{"compound": "model native oxide of Cu: Cu₂O(100), bridging OH coverage 5.6 per nm²", "system": "reaction O-H* + Mo(MeCp)(CO)2(NO) → O-Mo(CO)2(NO)* + MeCpH (Mo(MeCp)(CO)2(NO) = dicarbonyl(methylcyclopentadienyl)(nitrosyl)molybdenum), 1.43 nm² periodic slab model", "method": "r2SCAN+rVV10", "length of the new Mo-O bond in the product [Å]": 1.99}
{"compound": "V_Se+V_Se pair on neighbouring sites spanning the layer of free-standing 1T-PtSe₂ monolayer", "method": "HSE06 hybrid DFT", "remark": "an unsure charge correction; such values missed their lab check", "transition level above valence band (+2/+1) [eV]": -0.27, "transition level below conduction band (+2/+1) [eV]": 2.25, "transition level relative to the vacuum level (+2/+1) [eV]": -6.40}
{"compound": "bare Mo(110) surface", "system": "inhibitor layer of methanesulfonic acid (bound by MeSO3H → CH3SO3* + ½ H2), 1.54 nm² periodic slab model", "method": "RPBE//r2SCAN+rVV10", "remark": "r2SCAN+rVV10 missed its lab check on layers' densities and losses", "reaction energy per added molecule (from 0 to 0.7 per nm²) [eV]": -1.44, "reaction energy per added molecule (from 0.7 to 1.3 per nm²) [eV]": -1.38, "reaction energy per added molecule (from 1.3 to 2 per nm²) [eV]": -1.34, "reaction energy per added molecule (from 2 to 2.6 per nm²) [eV]": -1.09, "reaction energy per added molecule (from 2.6 to 3.3 per nm²) [eV]": -1.26, "reaction energy per added molecule (from 3.3 to 3.9 per nm²) [eV]": -1.24}
{"compound": "Σ13 (431)[-111] symmetric tilt grain boundary in CsCl-type RuAl", "method": "r2SCAN + Landauer transport", "remark": "this method missed its lab check on pure metals' clean boundaries", "specific resistance [fΩ m²]": 1.24, "mean electron reflection probability [%]": 62.8, "Landauer conductance per area [×10¹⁵ S/m²]": 0.5079}
{"compound": "CdF₂(111) surface", "system": "reaction Cd* + F* + Al(CH3)3(g) → Cd(CH3)* + AlF(CH3)2(g) at a top Cd atom (originally bonded to 7 F), in-plane supercell area: 1.50 nm2", "method": "HSE06-D3(BJ)//r2SCAN+rVV10", "remark": "not checked against measurements; a state may be metastable", "reaction energy of the ligand's uptake [eV]": -0.13}
{"compound": "attack of F⁻(aq) that cleaves the Zr–O linkage in Zr(OH)₃–OSi(OH)₃ (a molecular model of zirconium silicate)", "system": "extra explicit waters: 3, etchant: 1 M, path: new group binds to the metal first", "method": "PBE0-D3(BJ)/SMD//B3LYP-D4", "remark": "this method missed its lab check; the metal has fewer neighbors than in many solids, so may react far more easily than its film; the metal may hold too few waters; ωB97M-V's barriers on metals are below measured ones; forms with a further bridge, which can be much lower, were left out", "Gibbs energy barrier at 25 °C (largest rise from the reactants or any minimum reached first) [kJ/mol]": 42.5, "log10 of the Eyring rate per bond in s⁻¹ (25 °C, 1 mol/L of etchant)": 5.3}
{"compound": "V_O in an a-HfO₂ stack with W(110) electrodes on both sides and 6.2 excess O/nm²", "system": "in amorphous HfO₂, 3.6 Å from the outermost electrode layer at interface 2, site with 4 Hf nearest neighbours, areal density 8.8×10¹³ cm⁻²", "method": "LAK", "remark": "one site in one model; not checked against measurements", "formation energy at the electrode's Fermi level (against O2 molecules) [eV]": 6.36, "scavenging energy to move this site's O into the electrode (negative if favourable) (between the electrode's inner atoms) [eV]": 6.84, "energy to move this site's O to the nearer interface (negative if favourable) [eV]": 2.09}
{"compound": "gas-phase reaction Al(CH3)2I → Al(CH2)I + CH4", "method": "r2SCAN+rVV10//PBE0-D3(BJ)", "remark": "the same calculation in ωB97M-V missed its lab check on main-group barriers", "activation enthalpy at 298 K (one step) [kJ/mol]": 312.8}
{"compound": "monoclinic ZrO2", "space_group": "P21/c", "system": "Ge on Zr's site next to a vacancy of O, in its lowest form at each charge", "method": "r2SCAN meta-GGA", "remark": "its two charges lie on unlike sites or axes; not checked against measurements", "transition level above valence band (+2/0) [eV]": 2.33, "pressure coefficient of the transition level's height above the valence band (+2/0) [meV/GPa]": 20, "pressure coefficient of the transition level's depth below the conduction band (+2/0) [meV/GPa]": -19}
{"compound": "the gas-phase dissociation RuCp(CO) → RuCp + CO", "method": "r2SCAN-D4//ωB97X-D3(BJ)", "remark": "not checked against measurements", "bond dissociation energy at 0 K [eV]": 2.80}
{"compound": "(Al, Ta)-codoped t-Hf₀.₅Zr₀.₅O₂ (P42/nmc) with dopants on 12.5% and 12.5% of cation sites, respectively", "system": "0 GPa, Hf₁₂Zr₁₂Al₄Ta₄O₆₄ quasirandom supercell, single configuration", "method": "r2SCAN+rVV10", "remark": "the tetragonal cell is distorted, and is tetragonal only on average", "volume per cation site [Å³]": 33.00}
{"compound": "loss of one H atom from adsorbed CH₃CNH to the Rh(111) surface, leaving CH₂CNH* and H*", "method": "rev-vdW-DF2", "remark": "not checked against measurements", "reaction energy (each species adsorbed separately) [eV]": 0.15}
{"compound": "gas-phase reaction PtCp2 → PtCp + Cp", "method": "ωB97M(2)//PBE0-D3(BJ)", "remark": "not checked against measurements", "bond dissociation enthalpy at 298 K [kJ/mol]": 369.4}
{"compound": "lone lithium atom on a free-standing one-layer 1T-HfS₂ membrane with one missing S atom in the top face", "method": "HSE06+rVV10 on r2SCAN+rVV10 geometries", "remark": "the same calculation in r2SCAN+rVV10 missed its lab check; a site away from the opening is lower", "binding energy (at its deepest site, against the free atom, positive if bound) [eV]": 2.49, "energy relative to an adatom on the pristine sheet (at its deepest site) [eV]": 0.26}
{"compound": "cubic diamond (C)", "system": "Al_C", "method": "r2SCAN with HSE06 band edges", "remark": "the host's gap may be too narrow; this method missed its lab check", "transition level above valence band (+1/0) [eV]": 0.45, "transition level below conduction band (+1/0) [eV]": 4.85, "transition level above valence band (0/-1) [eV]": 1.23, "transition level below conduction band (0/-1) [eV]": 4.06}
{"compound": "gas-phase reaction of CuCl with H₂O giving the oxidative-addition product CuH(OH)Cl", "method": "ωB97X-D3(BJ)", "Hirshfeld charge on the Cu in the first reactant [e]": 0.42, "O-H distance (reacting bond in the second reactant) [Å]": 0.96, "O-H Mayer bond order (reacting bond in the second reactant)": 1.00, "Hirshfeld charge on the O in the second reactant [e]": -0.33}
{"compound": "reaction Ru(hfac)(CO)* → Ru(hfac)* + CO* on Ru(0001)", "system": "hfac: hexafluoroacetylacetonate", "method": "RPBE//rev-vdW-DF2", "activation barrier from the adsorbed reactant [eV]": 0.50}
{"compound": "CH₃NC* → CH₂NC* + H* on Al/Ir-terminated IrAl(110)", "method": "optB88-vdW//rev-vdW-DF2", "remark": "not checked against measurements", "reaction energy (each species adsorbed separately) [eV]": 0.37}
{"compound": "gaseous AlBr3", "method": "PBE0-D3(BJ)", "dipole moment [D]": 0.00, "HOMO energy [eV]": -8.61, "calculated HOMO-LUMO gap [eV]": 6.89, "zero-point energy [kJ/mol]": 9.5, "standard entropy at 298 K [J/(mol K)]": 345, "harmonic wavenumber of the strongest infrared band [cm-1]": 507}
{"compound": "SiC", "space_group": "P63mc", "system": "cleavage on the (10-11) plane, 4H polytype, cut between atomic planes 0.48 Å apart, with Si outermost on one side and C on the other", "method": "r2SCAN meta-GGA", "density of broken bonds [per nm²]": 15.6, "longitudinal elastic stiffness along the plane's normal [GPa]": 512}
{"compound": "the reaction CF* → C* + F* on Co(0001)", "method": "harmonic transition-state theory on RPBE//rev-vdW-DF2", "log10 of the forward rate constant in s⁻¹ (200 °C)": -1.0, "log10 of the forward rate constant in s⁻¹ (300 °C)": 1.4, "log10 of the forward rate constant in s⁻¹ (400 °C)": 3.2, "log10 of the backward rate constant in s⁻¹ (300 °C, per site at unit coverages)": 1.7}
{"compound": "titanium-doped o-HfO₂ (Pbcn), dopant content 6.25% of cation sites", "system": "Hf₃₀Ti₂O₆₄ SQS supercell, one configuration, matched to the polar phase's (001) plane at -2% biaxial strain, own lowest-energy orientation", "method": "r2SCAN meta-GGA", "remark": "not checked against measurements", "shortest edge of the pseudocubic cell [Å]": 4.911, "middle edge of the pseudocubic cell [Å]": 5.137, "longest edge of the pseudocubic cell [Å]": 5.728}
{"compound": "dehydrated a-SiO₂ (strained, exposed Si sites, 1.4 free OH nm⁻²)", "system": "C atom (in C5H13AlO; bonded to 3 H and Al; one of 2 alike) of reacted AlMe2(OiPr) (inserted into a surface Si-O bond), 0.69 nm⁻² coverage", "method": "HSE06 ΔSCF on r2SCAN+rVV10 geometries", "remark": "not checked against measurements; one small patch, and a learned potential made the glass; the surface is metastable, as it has a lower form; other products may be lower", "core-level C 1s binding-energy shift (relative to C bonded to 3 H and Al in gaseous AlMe2(OiPr)) [eV]": -0.63}
{"compound": "the reaction SiBr3Cl* → SiBr3* + Cl* on Si-terminated Mo3Si(110)", "method": "harmonic transition-state theory on RPBE//rev-vdW-DF2", "remark": "DFT didn't follow the whole path; the reactant is unbound in this method, so this means little", "log10 of the forward rate constant in s⁻¹ (200 °C)": 9.2, "log10 of the forward rate constant in s⁻¹ (300 °C)": 9.7, "log10 of the forward rate constant in s⁻¹ (400 °C)": 10.1}
{"compound": "an isolated pair of neutral Cu and Sr atoms", "system": "lowest electronic state found, classical scattering by the repulsive part of the potential, Cu striking Sr at rest, by laboratory energy", "method": "scalar-relativistic r2SCAN", "remark": "not checked against measurements", "nuclear stopping cross section (at 173 eV) [eV Å²]": 323, "nuclear stopping cross section (at 518 eV) [eV Å²]": 607, "nuclear stopping cross section (at 1725 eV) [eV Å²]": 1150, "nuclear stopping cross section (at 5176 eV) [eV Å²]": 1810}
{"compound": "borophosphosilicate glass (Si₂₈B₆P₄O₇₅, B:P:Si = 3:2:14)", "system": "reaction Si-O + NH3 → Si-NH2 + H-O of one molecule with one Si-O bond, on average for 3 bonds taken as representative", "method": "rev-vdW-DF2 on r2SCAN+rVV10 geometries", "remark": "barely checked against measurements; the glass is a bond-switching model; probably about 0.2 eV too low, to judge by coupled cluster on molecules; at some sites a higher saddle may lie on the way", "transition-state energy (relative to the free gas and the empty glass) [eV]": 1.59}
{"compound": "amorphous InGaZnO4", "system": "In atom (bonded to 6 O; to 5 O without the defect; 3.15 Å from the defect) at interstitial H (charge +1; as a hydroxyl; nearest metals Zn at 2.3 Å, Zn at 2.3 Å, Zn at 2.6 Å, Zn at 2.6 Å and In at 2.8 Å)", "method": "HSE06 on r2SCAN geometries", "remark": "such values missed their lab check, which had only other elements; a learned potential made the glass", "quadrupole coupling C_Q of ¹¹⁵In [MHz]": -255}
{"compound": "solid Ga2(C6H12NO)2(Me)4 (C6H12NO has SMILES CC([O-])=NC(C)(C)C)", "system": "molecular crystal, space group P-1, hypothetical packing copied from the Al analogue", "method": "rev-vdW-DF2", "remark": "this method missed its lab check on differences between like compounds; melting and decomposition are ignored; this method overstates metal-organics' vapor pressures, on average over tenfold; a free molecule has an imaginary mode; this functional's sublimation energies depend on the pseudopotentials", "log10 of the vapor pressure in Pa (-25 °C)": -0.3, "log10 of the vapor pressure in Pa (25 °C)": 2.4, "log10 of the vapor pressure in Pa (75 °C)": 4.3, "sublimation temperature at a vapor pressure of 1 Torr [K]": 292}
{"compound": "the gas-phase dissociative electron attachment e⁻ + Sn(OH) → Sn + OH⁻", "method": "CCSD(T)//ωB97X-D3(BJ)", "remark": "not checked against measurements; an atom's spin-orbit lowering may be too small", "thermochemical threshold energy at 0 K [eV]": 1.94}
{"compound": "gas-phase reaction GeH3(iBu) → GeH4 + Me2C=CH2", "method": "CCSD(T)//PBE0-D3(BJ)", "remark": "not checked against measurements", "reaction enthalpy at 298 K [kJ/mol]": 90.4}
{"compound": "aqueous conversion of [Cu(CHN4)(H2O)2] (T-shaped, singlet, ligand bound by 1 ring N) to [Cu(CHN4)(H2O)] (linear, singlet, ligand bound by 1 ring N)", "system": "balanced by liquid water; ligand, in any protonation state: tetrazolate", "method": "ωB97M-V/SMD//B3LYP-D4 with no outer waters", "remark": "not checked against measurements; a structure keeps a stray imaginary mode", "standard Gibbs energy change at 25 °C [kJ/mol]": -6.6}
{"compound": "gas-phase dissociation RuCp(CO)2⁺ → RuCp(CO) + CO⁺", "method": "ωB97M-V//ωB97X-D3(BJ)", "remark": "not checked against measurements", "dissociation energy at 0 K [eV]": 9.56}